- Ba12Ag6In [Im-3]: r2SCAN shortest Ag–Ag distance 2.82 Å, dNN(Ba–Ag) 3.34 Å, dNN(Ba–In) 4.07 Å
- MgPdAu₂ intermetallic [I4̄m2, no. 119]: r2SCAN dNN(Mg–Au) 2.86 Å, dNN(Pd–Au) 2.86 Å
- Ag3AuIn3O8 [P-1]: r2SCAN dNN(Au–O) 2.02 Å, dNN(Ag–O) 2.04 Å, dNN(In–O) 2.13 Å
- AgClO₄·H₂O [Pbca, no. 61]: r2SCAN+rVV10 dNN(H–O) 0.97 Å, dNN(Cl–O) 1.44 Å, dNN(Ag–O) 2.38 Å
- zirconium nickel phosphide ZrNi₂P₂ [P3̄m1, no. 164]: r2SCAN dNN(Ni–P) 2.21 Å, dNN(Zr–P) 2.67 Å
- barium beryllium hydride BaBeH₄ [P4₂/nmc, no. 137]: r2SCAN dNN(Be–H) 1.43 Å, dNN(Ba–H) 2.76 Å
- potassium sodium scandium iodide K₂NaScI₆ [R3, no. 146]: r2SCAN+rVV10 dNN(Sc–I) 2.89 Å, dNN(Na–I) 3.11 Å, dNN(K–I) 3.46 Å
- Na3MnCr2O6 [C2/m]: r2SCAN+U dNN(Mn–O) 1.98 Å, dNN(Cr–O) 1.99 Å, dNN(Na–O) 2.28 Å
- Rb₂As₂P [Fmmm, no. 69]: r2SCAN+rVV10 dNN(As–P) 2.28 Å, dNN(Rb–As) 3.52 Å
- Mg6CoSn2 [P-62m]: r2SCAN dNN(Mg–Co) 2.62 Å, dNN(Mg–Sn) 3.06 Å
- Cm₂SCl₄ [C2/c, no. 15]: r2SCAN dNN(Cm–Cl) 2.78 Å, dNN(Cm–S) 2.79 Å
- lithium yttrium plutonium telluride Li₄Y₃PuTe₈ [R3̄m, no. 166]: r2SCAN+rVV10 dNN(Li–Te) 3.01 Å, dNN(Y–Te) 3.08 Å, dNN(Pu–Te) 3.12 Å